At the HISS level, an O vacancy near the interface of amorphous HfO2 on amorphous In3GaZn2O8 (0.8 Å into the amorphous HfO2 from interface 1, total charge +2, reaction: H in the O vacancy + H on a nearby anion → the vacancy + H2) (remark: one path at one site in one model; the vacancy has moved by the end; may include a change elsewhere in the stack; the reactants have a lower arrangement; not checked against measurements) shows a ΔE = E_final − E_initial of -0.85 eV.

At the DFT-r2SCAN level, a Si dangling bond (backed by one Ge, one O and one Si) near the interface of HfO2/SiO2 on Si0.75Ge0.25(001) strained to Si (0.6 Å into the Si0.75Ge0.25 from interface 1, the upper (001) face of Si0.75Ge0.25 against SiO2, total charge 0, reaction: Si-F → bare Si + F in a nearby bond) (remark: one path at one site in one model; the bonds that change differ from those named; not checked against measurements) shows a ΔE = E_final − E_initial of 2.29 eV.

According to RPBE, the •Ge≡Ge3 defect near the GeO₂/Ge(001) interface (1.5 Å into the Ge from interface 2, total charge 0, reaction: Ge• + HCl → Ge-Cl + H) (remark: one path at one site in one model; the released atom ends up bonded, not free; an end point may not be fully relaxed; the path dips below its start; the reactants have a lower arrangement; not checked against measurements) has a ΔE = E_final − E_initial of -0.11 eV.

According to HISS, a regular Hf-O bond near the interface of orthorhombic Hf0.5Zr0.5O2(100) on amorphous SiO2 (0.2 Å into the orthorhombic Hf0.5Zr0.5O2 from interface 1, total charge 0, reaction: among the atoms of Hf-O + HF, a step that breaks Zr-O, Hf-O, Hf-O, Hf-O, Si-O and F-H and forms Zr-O, Hf-O, Hf-O, Si-F and O-H) (remark: one path at one site in one model; an end point may not be fully relaxed; the path dips below its end; not checked against measurements) has a ΔE = E_final − E_initial of 0.06 eV.

According to RPBE, an O dangling bond (backed by one Si) near the interface of SiO₂ on pseudomorphically strained Si₀.₅Ge₀.₅(001) lattice-matched to Si (5.3 Å into the amorphous SiO2 from interface 1, total charge 0, reaction: O-H + H′2 → O-H′ + HH′) (remark: one path at one site in one model; the reactants have a lower arrangement; the products have a lower arrangement; the same calculation in HSE06 missed its lab check) has a ΔE = E_final − E_initial of -0.18 eV.

According to DFT-HSE06, V_O near the Al₂O₃/4H-SiC(0001) interface (0.5 Å into the amorphous Al2O3 from interface 2, the C face, (000-1), of 4H-SiC against Al2O3, total charge +1, reaction: H in the O vacancy → the vacancy + H on a nearby anion) (remark: one path at one site in one model; the reactants have a lower arrangement; the products have a lower arrangement; not checked against measurements) has a ΔE = E_final − E_initial of 1.84 eV.

According to DFT-HSE06, an O vacancy in the interfacial region of orthorhombic HfO₂(100) on amorphous SiO₂ (5.0 Å into the amorphous SiO2 from interface 1, total charge 0, reaction: Si-Si + H2O → Si-OH + H-Si) (remark: one path at one site in one model; may include a change elsewhere in the stack; the products have a lower arrangement; the start differs between HSE06 and r2SCAN; not checked against measurements) has a ΔE = E_final − E_initial of -0.99 eV.

At the RPBE level, an unsaturated bond on a Ga atom bonded to three N atoms, close to the interface of SiO₂ on the polar faces of GaN (0.7 Å into the GaN from interface 1, the Ga face, (0001), of GaN against SiO2, total charge 0, reaction: among the atoms of Ga-H + H′2, a step that breaks Ga-O, Ga-H and H-H and forms Ga-H and H-H) (remark: one path at one site in one model; the products have a lower arrangement; not checked against measurements) shows a ΔE = E_final − E_initial of 0.69 eV.

At the HISS level, an O vacancy near the interface of HfO₂ on SiO₂ on Si(110) (0.5 Å into the amorphous SiO2 from interface 1, the upper (110) face of Si against SiO2, total charge +1, reaction: among the atoms of Si-H-Si, a step that breaks Si-H and forms Si-Si and O-H) (remark: one path at one site in one model; the products have a lower arrangement; not checked against measurements) shows a ΔE = E_final − E_initial of 0.26 eV.

According to DFT-HSE06, a regular Si-O bond near the interface of nitrided SiO2 on Si0.75Ge0.25(110) strained to Si (0.0 Å into the amorphous SiO2 from interface 1, total charge 0, reaction: among the atoms of Si-O + H2, a step that breaks H-H and forms Si-H and O-H) (remark: one path at one site in one model; not checked against measurements) has a ΔE = E_final − E_initial of 1.15 eV.

At the RPBE level, non-defect Si-O bond near the interface of a-SiO₂ covered by a-Y₂O₃ (0.7 Å into the amorphous SiO2 from interface 1, total charge 0, reaction: among the atoms of Si-O + a free H atom, a step that breaks Y-O, Y-O and Si-O and forms Y-O, Y-O, Y-O and O-H) (remark: one path at one site in one model; an end point may not be fully relaxed; may include a change elsewhere in the stack; not checked against measurements) shows a ΔE = E_final − E_initial of -0.62 eV.

According to HSE06+D3(BJ), a near-interface Al-O bond in amorphous Al₂O₃/SnO(001) (0.4 Å into the amorphous Al2O3 from interface 1, total charge 0, reaction: Al-O + HF → Al-F + H-O) (remark: one path at one site in one model; the bonds that change differ from those named; an end point may not be fully relaxed; may include a change elsewhere in the stack; the path dips below its start; not checked against measurements) has a ΔE = E_final − E_initial of -1.05 eV.

According to RPBE, a dangling bond of N3≡Ga• type near the Al₀.₂₅Ga₀.₇₅N(0001)/Al₂O₃ interface (0.9 Å into the Al0.25Ga0.75N from interface 1, the Ga face, (0001), of Al0.25Ga0.75N against Al2O3, total charge 0, reaction: among the atoms of Ga-F + H2O, a step that breaks Ga-F, O-Al, Al-F and O-H and forms O-H, Al-O and Al-F) (remark: one path at one site in one model; the reactants have a lower arrangement; not checked against measurements) has a ΔE = E_final − E_initial of -0.14 eV.

At the HISS level, a Ga dangling bond (backed by three N) near the interface of SiO2 on the polar faces of Al0.25Ga0.75N (0.6 Å into the Al0.25Ga0.75N from interface 1, the metal face, (0001), of Al0.25Ga0.75N against SiO2, total charge 0, reaction: among the atoms of Ga-H + HF, a step that breaks Ga-H and O-H and forms Al-F, Ga-O, Ga-O and H-H) (remark: one path at one site in one model; may include a change elsewhere in the stack; not checked against measurements) shows a ΔE = E_final − E_initial of 0.76 eV.

At the DFT-r2SCAN level, a Ge dangling bond (backed by two Ge and one O) near the interface of Al2O3 on Ge(001) (0.3 Å into the Ge from interface 2, the lower (001) face of Ge against Al2O3, total charge 0, reaction: Ge-H + HF → Ge-F + H2) (remark: one path at one site in one model; the reactants have a lower arrangement; the products have a lower arrangement; not checked against measurements) shows a ΔE = E_final − E_initial of 0.65 eV.